When a polar o-phase (Pca21) Hf₀.₅Zr₀.₅O₂ (111) layer between two grounded Pt (111) contacts (6 cation planes thick, ordered alloy, fcc Pt strained to fit the film, abrupt single-domain model, polarization counted from cubic fluorite, with Ta in place of all the outermost cations and 1/2 O added for each outermost cation at its top interface, polarized away from the top interface) is calculated with r²SCAN+rVV10 (remark: not checked against measurements), the mean out-of-plane polar shift between the cation and anion sublattices in the bulk is 0.17 Å. We ran r²SCAN+rVV10 on a shorted capacitor of wurtzite ZnO (0001) between C-ended TiC(111) electrodes (8 cation planes thick, rock-salt TiC strained to fit the film, abrupt single-domain model) (remark: not checked against measurements) and found that its mean out-of-plane polar shift between the cation and anion sublattices in the bulk is 0.63 Å. We ran r²SCAN+rVV10 on a shorted capacitor of wurtzite Ga0.67Sc0.33N (0001) between CoAl(110) electrodes (8 cation planes thick, ordered alloy with zigzag chains of the rarer cation, CsCl-type CoAl strained to fit the film, abrupt single-domain model) (remark: not checked against measurements) and found that its mean out-of-plane polar shift between the cation and anion sublattices in the bulk is 0.58 Å. We ran r²SCAN+rVV10 on a shorted capacitor of tetragonal (P4mm) PbTiO3 (001) between Au(001) electrodes (16 cation planes thick, ending in TiO2 below and PbO above, fcc Au strained to fit the film, abrupt single-domain model, polarized toward the top interface, reached by spontaneous reversal from the opposite polarity) (remark: not checked against measurements) and found that its mean out-of-plane polar shift between the cation and anion sublattices in the bulk is 0.41 Å.